DFT results

When a two-dimensional structure of LiO2Cl (No. 138) (3 layers) is calculated with rev-vdW-DF2, the directionally averaged hole effective mass (harmonic mean) is 3.084 m₀.